α-quartz silicon dioxide, defect pair of a Sn atom occupying a Si lattice site and a B atom occupying a Si lattice site, charge 0, spin 1/2, about C1 symmetry, nucleus: O with 2 Si at 1.60 to 1.61 Å, 4.34 Å from the atom with the most spin
functional: r²SCAN on HSE06 geometries
eQV_zz/h at the ¹⁷O nucleus: -5.33 MHz
site spin magnetisation (Voronoi-cell integration): 0.024 electrons

m-hafnia, In atom occupying a Hf lattice site, charge +1, spin 1, about C1 symmetry, nucleus: O with 3 Hf at 2.10 to 2.15 Å and 1 O at 2.32 Å, 5.04 Å from the atom with the most spin
functional: r²SCAN on HSE06 geometries
remark: a lower, rearranged state exists
eQV_zz/h at the ¹⁷O nucleus: -5.06 MHz
site spin magnetisation (Voronoi-cell integration): 0.329 electrons